Calculated properties

r²SCAN+rVV10 shifted to the HSE06 gap run on C14H12N4O3 (P-1) finished: long-wavelength limit of the optical refractive index n∞ = 1.81, high-frequency dielectric constant = 3.27, refractive index n (λ = 589 nm) = 1.86, long-wavelength birefringence = 0.441, optical birefringence at 589 nm = 0.512, reciprocal dispersive power = 19
r²SCAN shifted to the HSE06 gap run on K3VO2S2 (P2_1/c) finished: long-wavelength limit of the optical refractive index n∞ = 1.90, high-frequency dielectric constant = 3.59, refractive index n (λ = 589 nm) = 1.98, long-wavelength birefringence = 0.117, optical birefringence at 589 nm = 0.175, reciprocal dispersive power = 13
r²SCAN shifted to the HSE06 gap run on Ba6PtTi5O18 (P3m1) finished: long-wavelength limit of the optical refractive index n∞ = 2.21, high-frequency dielectric constant = 4.90, refractive index n (λ = 589 nm) = 2.29, long-wavelength birefringence = 0.008, optical birefringence at 589 nm = 0.011, reciprocal dispersive power = 22
r²SCAN+rVV10 shifted to the HSE06 gap run on RbTlCu2Br4 (I222) finished: long-wavelength limit of the optical refractive index n∞ = 1.97, high-frequency dielectric constant = 3.87, refractive index n (λ = 589 nm) = 2.04, long-wavelength birefringence = 0.029, optical birefringence at 589 nm = 0.024, reciprocal dispersive power = 18